Calculated properties

crystal  theory  remark  reaction energy (each species adsorbed separately) [eV]
decomposition of surface-bound CH₃CH₂I to surface-bound CH₂CH₂I and hydrogen adatom on Mo(110)  RPBE//rev-vdW-DF2  not checked against measurements  0.40